Computed values

Task: estimate the r2SCAN result for HfWO5 (space group Pm, #6).
Answer: density 8.130 g/cm3, average distance from each atom to its closest neighbor 1.898 angstrom, cell parameter a 6.380 angstrom, unit-cell edge length b 3.781 angstrom, c-axis lattice parameter 7.496 angstrom and conventional unit cell angle β 92.02 degrees